Calculated properties

1. bixbyite In2O3(111) fluorinated to 10.1 F nm⁻², etch step *InF4 + HCl(g) → *InF4-Cl + H (on 1 F) (HCl splitting its H-Cl bond), simulation box with 1.78 nm² in-plane area: rev-vdW-DF2//r²SCAN+rVV10 (remark: not checked against measurements; other bonds change too; the product isn't quite the equation's; the surface has many forms, and lower ones may exist) ΔE (separated reactants → product) -0.67 eV
2. Cl–H bond cleavage in HCl* on Si-terminated NbSi2(10-12) precovered to 3.9 SiCl per nm², slab area 1.53 × 10⁻¹⁴ cm² per cell: rev-vdW-DF2 (remark: not checked against measurements) reaction energy E_rxn, non-interacting separate adsorbates -0.83 eV
3. SiH2I2* dissociation to SiHI2* and H* on the Ni/Si-terminated NiSi(111) surface at a preadsorbed Ni coverage of 7.8 nm⁻², slab area 1.16 × 10⁻¹⁴ cm² per cell: optB88-vdW//rev-vdW-DF2 (remark: not checked against measurements; the surface itself rearranges; an adsorbate has partly split; an adsorbed state may be short-lived; it may split as it lands) reaction energy E_rxn, non-interacting separate adsorbates 0.24 eV
4. the reaction CH2C(CH2)NH2* → CH2C(CH2)NH* + H* on Al/Cu-terminated η2-CuAl(001) (axes b < c < a): RPBE//rev-vdW-DF2 (remark: not checked against measurements) reaction energy E_rxn, non-interacting separate adsorbates -0.26 eV
5. reaction ZrCl4* + AlCl2* → AlCl3* + ZrCl3* on Al-terminated D023-ZrAl3(110): r²SCAN+rVV10//rev-vdW-DF2 (remark: this method puts whole depositions too far uphill) reaction energy E_rxn, non-interacting separate adsorbates 0.53 eV
6. carbon-depositing step CC(O)CHC(O)O* → OC(O)CHCO* + C* on the (111) face of platinum: r²SCAN+rVV10//rev-vdW-DF2 (remark: not checked against measurements) reaction energy E_rxn, non-interacting separate adsorbates -0.46 eV
7. the reaction SiCl* → Cl* + Si* on Si-terminated tetragonal WSi2(112) precovered with 14.5 Si per nm², 1.24 nm² cell: r²SCAN+rVV10//rev-vdW-DF2 (remark: not checked against measurements; the surface itself rearranges; the layer rearranges into a lower form than its reference; the search may have missed a lower arrangement of the layer) reaction energy E_rxn, non-interacting separate adsorbates -0.19 eV
8. the reaction SiH2Cl2* → SiH2Cl* + Cl* on Ni-terminated δ-Ni2Si(100) (axes b < a < c) precovered with 13.4 Si per nm², 1.05 nm² cell: rev-vdW-DF2 (remark: not checked against measurements; the surface itself rearranges) reaction energy E_rxn, non-interacting separate adsorbates -1.37 eV
9. hydroxylated rutile-SnO2(110) carrying 4.7 terminal OH nm⁻² and 4.7 bridging OH nm⁻², reaction O-H* + ZnEt2 → O-ZnEt* + C2H6 (first ligand exchange), slab model with a 1.29 nm² lateral cell: r²SCAN+rVV10 (remark: not checked against measurements; sensitive to the slab's thickness) net reaction energy including product desorption, from separated reactants to separated products -1.54 eV, E(separated products, best site found) − E(separated reactants) -1.90 eV, reaction energy ΔE, separated reactants → adsorbed products (before desorption) -1.83 eV, ΔE_des of the gaseous product 0.29 eV
10. surface reaction SiHF2_ads → SiF2_ads + H_ads on single-crystal Rh(100): r²SCAN+rVV10//rev-vdW-DF2 (remark: not checked against measurements) reaction energy E_rxn, non-interacting separate adsorbates -1.17 eV
11. formation of AlCl* and acac* from Al(acac)Cl* on the Al/Ru-terminated (110) face of RuAl, acac: acetylacetonate: r²SCAN+rVV10//rev-vdW-DF2 (remark: this method puts whole depositions too far uphill; the slab's lower magnetic state isn't used) reaction energy E_rxn, non-interacting separate adsorbates 0.72 eV
12. cleavage of one I atom from adsorbed SiH2I to form SiH2* and I* on the Sc/Si termination of ScSi(010) (axes chosen so that c < a < b): RPBE//rev-vdW-DF2 (remark: not checked against measurements; a bond is so stretched that an adsorbate may be little more than its pieces) reaction energy E_rxn, non-interacting separate adsorbates -0.84 eV